{"compound": "c-silicon", "system": "point defect Co_Si, charge -2, spin 3/2, about Td symmetry, nucleus: Co with 4 Si at 2.31 Å, part of the defect and with the most spin", "method": "HSE06", "remark": "sensitive to the k-mesh", "Voronoi spin population of the atom [electrons]": 2.341, "s-orbital spin population in the atom's PAW sphere [electrons]": 0.014, "net p-electron spin within the atom's projector augmented-wave sphere [electrons]": 0.107, "d-orbital spin population in the atom's PAW sphere [electrons]": 2.042}
{"compound": "bcc Mo(211) under a thin melt-quenched SiO2 layer deposited with about 4 extra O atoms per nm²", "system": "overlayer of 43 atoms/nm², configurational average (n = 2), 146 Å² surface supercell", "method": "PBEsol + Boltzmann transport", "remark": "the same calculation in r2SCAN missed its lab check; a learned potential made the layer", "non-specularity 1 − p of electron scattering (0 if specular)": 0.754, "thickness-normalized surface resistivity contribution, Δρ·t per surface, thick film, current-direction average [μΩ cm nm]": 8.40, "surface-scattering contribution to the resistivity–thickness product per surface, thick-film limit, current along [1-1-1] [μΩ cm nm]": 7.54, "surface-scattering contribution to the resistivity–thickness product per surface, thick-film limit, current along [01-1] [μΩ cm nm]": 9.25}
{"compound": "amorphous InGaZnO4", "system": "O atom (neighbours Ga at 1.81 Å (which has 3 O), Zn at 1.99 Å (4 O), In at 2.16 Å (6 O); 1.86 Å from the defect) at an O vacancy (charge +1; the missing O was bonded to 2 Ga and 1 Zn; nearest metals Ga at 1.7 Å, Ga at 1.8 Å, Zn at 2.0 Å, In at 3.7 Å and Zn at 3.8 Å)", "method": "HSE06 on r²SCAN geometries", "remark": "a learned potential made the glass; this form is never the stable one in HSE06", "s-orbital spin population in the atom's PAW sphere [electrons]": 0.012, "α minus β p-electron population in the atom's PAW sphere [electrons]": 0.079}
{"compound": "amorphous In-Ga-Zn oxide (In:Ga:Zn = 2:1:1)", "system": "O atom (bonded to 3 In and 1 Ga at 1.97 to 2.30 Å), defect-free, quenched sample 1", "method": "r²SCAN with semicore states", "remark": "such values missed their lab check; a learned potential made the glass", "¹⁷O QCC (C_Q) [MHz]": 2.40}
{"compound": "electron-impact ion-pair formation from gas-phase MoH(CO)₃ producing MoH(CO)₂⁻ and CO⁺", "method": "r²SCAN-D4//ωB97X-D3(BJ)", "remark": "not checked against measurements; a ground state's spin is unsure", "thermochemical onset at 0 K [eV]": 13.94}
{"compound": "pristine C54 TiSi₂(001)", "system": "C atom (bonded to 3 H and C; one of 2 alike) of intact adsorbed iPrOH, θ = 0.64 nm⁻²", "method": "RPBE ΔSCF on r²SCAN+rVV10 geometries", "remark": "not checked against measurements; the thin slab distorts; the surface is metastable, as it has a lower form; the hole is probably overscreened in this small cell", "core-level C 1s binding-energy shift (relative to C bonded to 3 H and C in gaseous iPrOH, after adding the adsorbate-free surface's work function) [eV]": -0.92}
{"compound": "Ti2N", "space_group": "P42/mnm", "system": "C migration by the interstitial mechanism, at rest C takes a site of N and pushes that atom out, in the fastest direction, along [001]", "method": "RPBE + harmonic transition-state theory on rescaled r²SCAN geometries and vibrations", "remark": "not checked against measurements; the lowest interstitial has a host atom off its site, which may take a high barrier to reach; in the undisturbed crystal it would dissolve less, bind to vacancies much more strongly and perhaps move faster; reaching this path from the most stable site may cost more", "log10 of the diffusion coefficient in m²/s at 100 °C": -18.2, "log10 of the diffusion coefficient in m²/s at 400 °C": -13.4, "log10 of the diffusion coefficient in m²/s at 800 °C": -11.1, "Arrhenius activation energy E_a of diffusion at 400 °C [eV]": 0.81, "common logarithm of the diffusion frequency factor D₀ in m²/s at 400 °C": -7.3}
{"compound": "cyclo[C(CH₂CH₃)(SiCl₂)CHCHCHCH](ads) → cyclo[C(CH₂CH₃)(SiCl)CHCHCHCH](ads) + Cl(ads) on the Ni-terminated (100) surface of δ-Ni₂Si, indexed with b < a < c", "method": "optB88-vdW//rev-vdW-DF2", "remark": "not checked against measurements", "surface reaction energy ΔE, each adsorbate in its own cell [eV]": 0.04}
{"compound": "rock-salt TiC", "space_group": "Fm-3m", "system": "interstitial F, in the lowest form on its migration path", "method": "RPBE", "remark": "a rival form or path lies close; not checked against measurements", "relaxation volume [Å³]": 11.7}
{"compound": "gas-phase reaction Zr(OtBu)4 + HF → ZrF(OtBu)3 + tBuOH", "method": "transition-state theory on PBE0-D3(BJ)", "remark": "not checked against measurements; the saddle lies below the separated products; the reactants first form a complex; the barrier from the reactants' complex may be much higher", "log10 of the pseudo-first-order rate coefficient (s⁻¹) at 200 °C under 100 Pa of the co-reactant": 5.7, "log10 of the pseudo-first-order rate coefficient (s⁻¹) at 300 °C under 100 Pa of the co-reactant": 4.8, "log10 of the pseudo-first-order rate coefficient (s⁻¹) at 400 °C under 100 Pa of the co-reactant": 4.2}
{"compound": "cubic nickel monoaluminide", "space_group": "#221", "system": "point defect Al_Ni", "method": "PBEsol + defect scattering theory", "remark": "not checked against measurements", "residual resistivity increase per at.% of defects, dilute limit [μΩ cm per at.%]": 2.73}
{"compound": "bixbyite indium sesquioxide", "space_group": "#206", "system": "N_O-Ge_In, defect charge 0, at the In position coordinated by 6 oxygen atoms at 2.18 Å", "method": "r²SCAN", "Bader charge on a single O atom at 4.9 Å from the defect centre [e]": -1.29}
{"compound": "gaseous HfCpF3", "system": "name: (cyclopentadienyl)trifluorohafnium", "method": "B2GP-PLYP-D3(BJ)//ωB97X-D3(BJ)", "remark": "not checked against measurements; the ion is at best metastable; a dipole-bound anion wouldn't show in this basis", "adiabatic electron affinity E_ea [eV]": -0.15}
{"compound": "gas-phase ligand-exchange reaction TaBr₅ + Si₂H₆ → TaHBr₄ + SiH₃SiH₂Br", "method": "ωB97X-D3(BJ)", "entropy of the singlet transition state relative to the separated reactants at 298 K and 1 bar [J/(mol K)]": -163.0, "vibrational zero-point component of Δ‡H on the singlet PES referenced to the separated reactants [kJ/mol]": 5.1}
{"compound": "bare Ir(111)", "system": "surface Ir atom (bonded to 9 Ir, and to Ru of the adsorbate; level with the adsorbate-free surface's top heavy atom) beside intact adsorbed RuO4, coverage 0.98 per nm²", "method": "r²SCAN ΔSCF on r²SCAN+rVV10 geometries", "remark": "its lab check passed, but had no case like this; at best metastable, as a reacted form is lower", "binding energy of the Ir 4f7/2 photoemission line (zero at the Fermi level, calibrated using one measured line) [eV]": 60.48, "E_B(Ir 4f7/2) − E_B(substrate Ir 4f7/2) [eV]": -0.33, "Ir 4f7/2 CLS in the initial-state approximation, relative to the substrate peak [eV]": -0.42, "Ir 4f7/2 XPS shift due to final-state effects, measured from the substrate's own peak [eV]": 0.09}
{"compound": "gaseous HfCl(NMe2)3", "system": "name: chlorotris(dimethylamido)hafnium", "method": "ωB97M-V//ωB97X-D3(BJ)", "N 2p character of the orbital vacated on vertical ionization [%]": 67, "H 1s character of the orbital vacated on vertical ionization [%]": 17, "Hf 5d character of the orbital vacated on vertical ionization [%]": 8, "root-mean-square (RMS) radius of the orbital from which the electron is removed in vertical ionization [Å]": 1.6}
{"compound": "amorphous phase of In-Ga-Zn-O with 1:3:6 cation stoichiometry", "system": "O atom (neighbours Ga at 1.80 Å (which has 4 O), Ga at 1.85 Å (4 O), Zn at 2.06 Å (4 O); 3.22 Å from the defect) at an O vacancy (charge +2; the missing O was bonded to 2 Ga and 1 Zn; nearest metals Ga at 1.8 Å, Zn at 2.0 Å, Ga at 2.7 Å, Zn at 3.0 Å and Zn at 3.5 Å)", "method": "r²SCAN with half a core hole", "remark": "such values missed their lab check; a learned potential made the glass; includes a lasting rearrangement of the glass", "O K-edge absorption onset shift relative to the same atom without the defect [eV]": -0.67, "change in oxygen K-edge X-ray absorption centroid energy from that of the same atom without the defect [eV]": -0.14}
{"compound": "Zr at the Σ5 (310)[001] symmetric tilt grain boundary in fcc Cu", "system": "substituting for Cu 2.1 Å from the boundary plane, one solute atom per 0.81 nm²", "method": "r²SCAN", "remark": "this method missed its lab check", "impurity segregation energy with respect to the substitutional position in bulk Cu (negative = attractive) [eV]": -0.48}
{"compound": "CO adsorbed on Si-terminated tetragonal MoSi2(112) precovered with 7.3 O per nm²", "system": "1.24 nm² cell", "method": "rev-vdW-DF2", "remark": "the surface itself rearranges; the layer rearranges into a lower form than its reference; the layer has a lower arrangement that the search missed; may include a further rebuilding of the surface", "adsorbate net charge from Bader charge analysis [e]": -0.50, "Δφ on adsorption [eV]": 0.04, "highest harmonic wavenumber of the adsorbate [cm-1]": 1865}
{"compound": "amorphous phase of In-Ga-Zn-O with 1:1:2 cation stoichiometry", "system": "O atom (neighbours Ga at 1.85 Å (which has 4 O), Ga at 1.86 Å (3 O), In at 2.13 Å (6 O); 2.84 Å from the defect) at an O vacancy (charge +1; the missing O was bonded to 1 Ga and 3 Zn; nearest metals Ga at 1.6 Å, Zn at 2.0 Å, Zn at 2.1 Å, Zn at 2.3 Å and Zn at 3.3 Å)", "method": "r²SCAN", "remark": "not checked against measurements; a learned potential made the glass; this form is never the stable one in HSE06", "¹⁷O isotropic hfcc [MHz]": -35.2, "principal ¹⁷O hyperfine coupling constant of smallest magnitude [MHz]": -25.3, "intermediate-magnitude principal component of the oxygen-17 hyperfine interaction [MHz]": -25.5, "principal value of A(¹⁷O) with the largest magnitude [MHz]": -54.6}
{"compound": "Σ5 (210)[001] symmetric tilt grain boundary in rock-salt MgO", "method": "PBEsol", "remark": "not checked against measurements", "separation energy [J/m2]": 1.96}
{"compound": "the gas-phase reaction Ge(SiMe3)4 → Ge(SiMe3)3 + SiMe3", "method": "a collision-limit estimate on r²SCAN-D4//PBE0-D3(BJ)", "remark": "not checked against measurements", "common logarithm of an upper bound on the high-pressure-limit rate constant in s⁻¹ at 200 °C": -10.0, "common logarithm of an upper bound on the high-pressure-limit rate constant in s⁻¹ at 300 °C": -4.5, "common logarithm of an upper bound on the high-pressure-limit rate constant in s⁻¹ at 400 °C": -0.6}
{"compound": "the aqueous cleavage of the Si-H bond of Si(GeH3)(SiH3)(OH)-H (a cluster model of SiGe) by HF", "system": "3 further explicit waters, etchant at 1 mol/L, associative path", "method": "ωB97M-V/SMD//B3LYP-D4", "remark": "this method missed its lab check", "electronic complexation energy (reactant complex minus separated reactants) [kJ/mol]": -32.3, "electronic energy of the first transition structure (Si–F formation accompanied by 2 H transfers) measured from the reactants at infinite separation [kJ/mol]": 3.3, "adduct-intermediate electronic energy measured from the reactants at infinite separation [kJ/mol]": -9.1, "electronic energy of TS2 (Si–H bond cleavage and H transfer) relative to separated reactants [kJ/mol]": 20.0, "relative electronic energy of the product complex (separated reactants set to zero) [kJ/mol]": -101.9}
{"compound": "NiSi(010) (Pnma, b < a and b < c) with 10.6 Cl atoms per nm² adsorbed on the clean surface", "system": "1.13 nm² surface cell", "method": "r²SCAN+rVV10", "remark": "a rebuilt layer, which a real surface needn't reach; the starting surface has a lower form", "mean q_Bader(Si) before modification, lifted surface Si bonded to 3 added Cl atoms [e]": 0.29, "post-modification mean Bader charge, lifted surface Si bonded to 3 added Cl [e]": 2.00}
{"compound": "amorphous Al2O3 with 7.2 OH per nm²", "system": "reaction C8H17S* + H* → OctSH at a full inhibitor layer of 1-octanethiol (bound by OctSH + OH* → C8H17S* + H2O; 4.5 per nm²), 1.11 nm² cell", "method": "optB88-vdW//r²SCAN+rVV10", "remark": "r2SCAN+rVV10 missed its lab check on layers' densities and losses; one patch of a glass that a learned potential made; the slab has a lower form", "reaction energy with products adsorbed [eV]": 0.64, "reaction energy to the separated products [eV]": 2.25, "product desorption energy [eV]": 1.61}
{"compound": "cubic aluminum arsenide", "system": "point defect W_Al, +1 charge state with 2 unpaired e⁻", "method": "PBEsol", "W self-force constant (same in all directions) [eV/Å²]": 16.8}
{"compound": "beta-Si3N4", "space_group": "P63/m", "system": "C on Si's site next to O on N's site, charge +1, Cs symmetry, local vibrational mode: the 3rd highest of 3, in a phonon gap", "method": "HSE06 at r²SCAN's lattice", "remark": "its lab check passed, but had no case like this; may lie within the host's longitudinal optical band", "harmonic wavenumber ν̃ [cm-1]": 769}
{"compound": "cubic nickel", "space_group": "#225", "system": "point defect Clᵢ, ferromagnetic phase, Cl₂ pressure of 1 bar, in the absence of compound formation", "method": "PBEsol on rescaled RPBE geometries", "remark": "not checked against measurements", "base-10 logarithm of the solid solubility of chlorine at 100 °C in atoms per matrix atom": -64.0, "base-10 logarithm of the solid solubility of chlorine at 400 °C in atoms per matrix atom": -37.7, "base-10 logarithm of the solid solubility of chlorine at 800 °C in atoms per matrix atom": -25.4}
{"compound": "reaction Rh(CH2CCH2)* → Rh* + CH2CCH2* on Si-terminated MnP-type RhSi(011) (axes b < a < c)", "method": "r²SCAN+rVV10//rev-vdW-DF2", "remark": "the same calculation in rev-vdW-DF2 missed its lab check; a much lower path may exist", "E_a from the adsorbed reactant [eV]": 1.28}
{"compound": "a shorted capacitor of tetragonal (P4mm) PbTiO3 (001) between Pt(001) electrodes", "system": "17 cation planes thick, ending in TiO2, fcc Pt strained to fit the film, abrupt single-domain model, with Sn in place of all the outermost cations at its top interface", "method": "r²SCAN+rVV10", "remark": "not checked against measurements", "ΔE (P_up state minus P_down state) [J/m2]": -1.90}
{"compound": "slab model of the tetragonal Hf₀.₅Zr₀.₅O₂ (110) surface (P42/nmc, free-standing, 4 cation layers)", "system": "Miller indices referred to a 3.6 × 3.6 × 5.2 Å cell, alternating Hf and Zr planes, 2 O each replaced by 2 F per surface per 26 Å² cell", "method": "PBEsol on r²SCAN+rVV10 geometries", "remark": "not checked against measurements; the film left that phase as it relaxed, and what it became depends on the search; the bare film was held to its symmetry", "ΔE_rxn per O exchanged for 2 F (clean-slab reference, HF consumed, H₂O formed, negative if favored) [eV]": -2.890}
{"compound": "bare W(110)", "system": "ordered monolayer of the alkyne C20H38 (R-C≡CH → RCC* + ½ H2, R = octadecyl), 4.04 molecules per nm², 2 per cell", "method": "rev-vdW-DF2", "remark": "this kind of calculation missed its lab check; such tilts were far too large", "mean θ_tilt (tail axis to surface normal) [deg]": 44.5}